Task: estimate the HSE06 hybrid DFT result for a slab cut parallel to the (0001) plane of BaPb3 (≈14 Å thick, Pb → In substitution at the outermost Pb sites).
Answer: DOS within ~0.2 eV of EF 0.681 states/eV per atom

Q: What does HSE06 hybrid DFT give for a neutral missing Te atom in Y8CTe3S3 in R-3m (30-atom supercell, referenced to the pure elements) (remark: doubtful: it includes the strain energy of another functional's geometry)?
A: The formation energy is 3.72 eV.

Task: estimate the HSE06 hybrid DFT result for ScTiCu4GaAl in P4/mmm.
Answer: DOS within ~0.4 eV of EF 0.227 states/eV per atom

Q: What does r²SCAN+rVV10 give for Ta3RuSe8 in Cm?
A: The DOS within ~0.4 eV of EF is 0.425 states/eV per atom.

Q: What does DFT (PBEsol) give for the (100) surface of Hf2TaSi2 in P4/mbm (10.2 Å film)?
A: The surface energy per unit area is 2.87 J/m2.

Task: estimate the AM05 result for substitutional Sc on the Mg site in MgPt3O6 in Cmmm (1 in every 4 substituted) (remark: doubtful: it includes the strain energy of another functional's geometry).
Answer: ΔE_sub -1.70 eV

Task: estimate the DFT (PBEsol) result for the (10-11) surface of Ta3Nb4Co6 in R-3m (4.2 Å film).
Answer: mean distance to the closest neighbouring atom 2.446 Å, z_max − z_min of the slab's atomic positions 3.436 Å and closest atom–atom distance 2.369 Å

Q: What does vdW-DF give for the Au2In3 (0001) surface in P63/mmc (13.2 Å slab) (remark: doubtful: it includes the strain energy of another functional's geometry)?
A: The surface energy per unit area is 0.56 J/m2.

Q: What does HSE06 hybrid DFT give for the (110) surface of CsCl-type LaAg in Pm-3m (8.0 Å film) (remark: doubtful: it includes the strain energy of another functional's geometry)?
A: The surface energy per unit area is 0.79 J/m2.

Q: What does r²SCAN+D3(BJ) give for a nanosheet of VSnSSe3 in Pm (number of layers: 1)?
A: The mean distance to the closest neighbouring atom is 2.494 Å, the thickness between the outermost atoms is 3.082 Å, the cell length a is 3.541 Å and the lattice parameter b is 6.481 Å.

Q: What does BEEF-vdW give for substitutional Ir on the Zn site in ZnMoO4 (zinc molybdenum oxide) in P2/c (1 in every 4 substituted) (remark: doubtful: it includes the strain energy of another functional's geometry)?
A: The ΔE_sub is 3.40 eV.

Task: estimate the DFT (PBEsol) result for the (11-20) surface of Cd4HgS2Se3 in R3m (6.4 Å film).
Answer: calculated Eg 1.36 eV